| Formula | Case | Functional | Remark | Result |
|---|---|---|---|---|
| amorphous oxide with a metal composition of In:Ga:Zn = 1:3:6 | O atom (bonded to 1 Ga and 3 Zn at 1.97 to 2.05 Å), sample 7, generated by quenching, no defect introduced | HSE06 on r2SCAN geometries | such values missed their lab check; a learned potential made the glass | quadrupole coupling C_Q of ¹⁷O -2.28 MHz |
| amorphous In-Ga oxide (In:Ga = 1:5) | O atom (bonded to 3 Ga; 2.75 Å from the defect) at interstitial H (charge -1; as a hydroxyl; nearest metals Ga at 2.3 Å, Ga at 2.5 Å, Ga at 2.6 Å, Ga at 2.7 Å and Ga at 2.9 Å) | HSE06 on r2SCAN geometries | such values missed their lab check; a learned potential made the glass; metals trap two of the electrons, and in HSE06 such forms are almost never as stable as charge +1; includes a lasting rearrangement of the glass | quadrupole coupling C_Q of ¹⁷O 6.80 MHz |
| non-crystalline In-Ga oxide of metal composition In:Ga = 2:1 | O atom (bonded to 4 In; 3.10 Å from the defect) at an O vacancy holding one H (charge +1; as H on metal; the missing O was bonded to 4 In; nearest metals In at 2.0 Å, In at 2.2 Å, In at 2.3 Å, In at 2.6 Å and In at 3.6 Å) | LAK on r2SCAN geometries | such values missed their lab check; a learned potential made the glass | quadrupole coupling C_Q of ¹⁷O 2.36 MHz |
| amorphous In-Ga oxide (In:Ga = 1:1) | O atom (bonded to 3 In; 3.59 Å from the defect) at interstitial H (charge -1; as a hydroxyl; nearest metals Ga at 2.3 Å, Ga at 2.5 Å, In at 2.5 Å, In at 3.2 Å and In at 3.2 Å) | r²SCAN | such values missed their lab check; a learned potential made the glass; metals trap two of the electrons, and in HSE06 such forms are almost never as stable as charge +1; includes a lasting rearrangement of the glass | quadrupole coupling C_Q of ¹⁷O 5.47 MHz; field-gradient asymmetry η 0.21 |